amorphous In-Zn oxide (In:Zn = 2:1), In atom (bonded to 5 O; 2.64 Å from the defect) at interstitial H (charge +1; as a hydroxyl; nearest metals In at 2.6 Å, In at 2.6 Å, In at 2.7 Å, Zn at 2.8 Å and Zn at 2.9 Å) / r2SCAN (remark: such values missed their lab check, which had only other elements; a learned potential made the glass) / ¹¹⁵In NMR quadrupolar coupling parameter C_Q -339 MHz / EFG tensor asymmetry 0.88
gaseous Sc(OEt)3, name: triethoxoscandium / G0W0@ωB97X-D3(BJ)//ωB97X-D3(BJ) (remark: not checked against measurements) / binding energy of the occupied level numbered 1 from the HOMO, degenerate sets counted once 9.5 eV / binding energy of the occupied level numbered 2 from the HOMO, degenerate sets counted once 9.9 eV / binding energy of the occupied level numbered 3 from the HOMO, degenerate sets counted once 10.2 eV / binding energy of the occupied level numbered 4 from the HOMO, degenerate sets counted once 13.1 eV / binding energy of the occupied level numbered 5 from the HOMO, degenerate sets counted once 13.4 eV / binding energy of the occupied level numbered 6 from the HOMO, degenerate sets counted once 14.0 eV